Simulation summary

Task: estimate the r²SCAN result for an additional Ar atom in a-Ta₃₆Si₁₄N₅₀ (in one cell, at the most stable site, with nearby atoms N 2.69, Ta 2.72, Ta 2.75, N 2.78, N 2.88, N 2.88, Ta 3.11, Ta 3.38 Å away) (remark: a most stable site has a host atom moved to another place, and a lower one may have been missed; a learned potential made the glass).
Answer: Bader charge on Ar -0.08 e, approx. partial volume V_Ar 16.5 Å^3 and maximum host-atom displacement (N atom) 2.53 Å